(001)-oriented GaRh2Nb2Sb surface (I-42d, tetragonal), top layer Nb2GaSb, then 2 Rh, from the bulk band edges
functional: r²SCAN
ionization potential: 4.53 eV

(010)-oriented Cs2In2Te6O16 surface (P-1, triclinic), top layer Te, then O
functional: r²SCAN
mean in-plane tensile surface stress: 0.3 N/m

InCuSiS4 (I-4, tetragonal), fluorine atom occupying a sulfur lattice site
functional: r2SCAN with HSE06 band edges
number of unpaired spins in charge state +1: 0.00
number of unpaired spins in charge state 0: 1
number of unpaired spins in charge state -1: 0.00

rubidium zirconium phosphate (R-3c, rhombohedral), vacancy on the zirconium sublattice
functional: r2SCAN with HSE06 band edges
number of unpaired spins in charge state +3: 1
number of unpaired spins in charge state 0: 0.00
number of unpaired spins in charge state -3: 1
number of unpaired spins in charge state -4: 0.00

(110)-oriented IrMgNd4 surface (F-43m, cubic), top layer Mg, then Ir, 5 Nd and Nd6Mg2Ir2
functional: r²SCAN
specific surface energy: 1.05 J/m^2

Cu4Mo5O17 (P-1), (1-10) surface, ending in O over Cu, O and 2 O, from the bulk band edges
functional: HSE
ionization potential: 6.43 eV

UCoAs2 (P4/nmm), (101) surface, ending in As over CoAs
functional: r²SCAN
on-site magnetic moment μ of the outermost Co atoms: 1.10 μB
on-site magnetic moment μ of the outermost U atoms: 2.22 μB

Ba5V2.5Cr2.5O14 (P-3m1, trigonal), random substitutional alloy
functional: r2SCAN+U
remark: The cell didn't keep the structure that is given, since the atoms of one kind of site moved 0.15 Å together, so its values are those of a distorted form
average length of the vanadium–oxygen bonds in this structure: 1.93 Å
average length of the chromium–oxygen bonds in this structure: 1.93 Å